First-principles data

FeMnZr in Imma, no. 74
functional: r²SCAN
maximum local moment m_max: 2.85 Bohr magnetons
μ_0M_s: 0.92 T
Fermi-level spin polarization magnitude: 20 %
energy by which FM order is favored over the best competing order: 32 meV per magnetic atom

InCuBa2S4 in Pna21, no. 33
functional: r²SCAN
atomic volume: 25.8 Å3/atom